Simulation summary

- Y2CoIr2Ni in C2/m: r²SCAN mean Ni-site bond distance (CN = 12) 2.812 Å
- NiPd5 in C2/m: r²SCAN mean Ni-site bond distance (CN = 12) 2.727 Å
- Pt3Ni4Sn in C2/m: r²SCAN mean Ni-site bond distance (CN = 12) 2.670 Å
- Ni3CoPt4 in C2/m: GGA-PBEsol mean Ni-site bond distance (CN = 12) 2.633 Å